Simulation summary

1. tetragonal LaVO4 (I41/amd): r2SCAN+U density 4.62 g/cm³, energy above competing phases -170 meV/atom
2. CuRbBr4 (No. 15): r2SCAN+rVV10 density 4.20 g/cm³, energy above competing phases 53 meV/atom, cohesive energy 2.67 eV/atom